DFT results

adsorbate-free (111) surface of CoSi$_2$ with Si/Co/Si as its top three atomic layers, surface Si atom (bonded to 3 Co and 2 Si, and to Cl and Nb of the adsorbate; level with the adsorbate-free surface's top heavy atom; one of 2 alike) beside reacted NbCl5 (split into Cl3Nb (on Co and Si) and 2 × Cl (on Si)), at a coverage of 0.91/nm² by RPBE ΔSCF on r2SCAN+rVV10 geometries (remark: its lab check passed, but had no case like this; other products may be lower) -> Si 2p3/2 core-level binding energy relative to E$_F$ (calibrated against one experimental peak) 99.67 eV, Si 2p3/2 core-level shift with respect to the substrate line 0.18 eV
chlorine-passivated Si$_{0.5}$Ge$_{0.5}$(100)-2×1 surface (one Cl on each dimer atom), surface Si atom (bonded to Cl, 2 Si and Ge; 3.4 Å below the adsorbate-free surface's top heavy atom) beside intact adsorbed RuO4, at a coverage of 0.82/nm² by r2SCAN ΔSCF on r2SCAN+rVV10 geometries (remark: its lab check passed, but had no case like this; one random arrangement of the alloy; at best metastable, as a reacted form is lower; a bond of the surface opens) -> Si 2p3/2 core ionization energy (relative to the vacuum level of the surface with no adsorbate, calibrated using one experimental peak) 106.09 eV, Si 2p3/2 core-level shift with respect to the substrate line 0.78 eV, Si 2p3/2 initial-state shift vs. the substrate line 0.60 eV, final-state contribution to the Si 2p3/2 core-level shift relative to the substrate peak 0.18 eV
bare Cu(111) surface, Si atom (bonded to 3 O and C) of intact adsorbed SiPh(OMe)3, at a coverage of 0.67/nm² by r2SCAN ΔSCF on r2SCAN+rVV10 geometries (remark: its lab check passed, but had no case like this) -> Si 2p3/2 core-level binding energy relative to E$_F$ (calibrated against one experimental peak) 102.43 eV
(0001) face of beta-Si$_3$N$_4$ bearing 6.0 NH$_2$ and 6.0 NH species per square nanometre, Si atom (in Cl4H3N2Si2; bonded to N, Cl and Si, and to N of the surface) of the adsorbed product of the step N-Si(SiCl3)Cl2* + N2H4 → N-Si(SiCl3)Cl(NHNH2)* + HCl (earlier: Si2Cl6 binds at N-H and loses Cl as HCl; SiCl3 = trichlorosilyl), at a coverage of 0.67/nm² by PBEsol ΔSCF on r2SCAN+rVV10 geometries (remark: its lab check passed, but had no case like this; the product may have lower forms) -> Si 2p3/2 core ionization energy (relative to the vacuum level of the surface with no adsorbate, calibrated using one experimental peak) 105.88 eV, Si 2p3/2 core-level shift with respect to the substrate line 1.33 eV